DFT results

HSE06 gives Tc on Si's site in diamond cubic Si in Fd-3m (charge +1, spin 1, about Td symmetry, nucleus: Si with 3 Si at 2.36 Å and 1 Tc at 2.42 Å, 2.42 Å from the atom with the most spin, mean of 4 alike) (remark: not fully relaxed; the isotropic part lacks core polarization) a principal ²⁹Si hyperfine value (smallest in size) of 27.0 MHz, a principal ²⁹Si hyperfine value (middle in size) of 27.0 MHz and a principal ²⁹Si hyperfine value (largest in size) of 34.2 MHz.